Calculated properties

| Compound | System | Theory | Remark | Adsorption energy (negative if bound) [eV] | Change in adsorption energy from the clean surface (positive if weaker) [eV] |
|---|---|---|---|---|---|
| NH3* on CH-precovered Ru(0001), 9.8 CH nm⁻² | 1.02 nm² surface supercell | r2SCAN+rVV10//rev-vdW-DF2 | the same calculation in rev-vdW-DF2 missed its lab check on clean surfaces | -1.18 | 0.12 |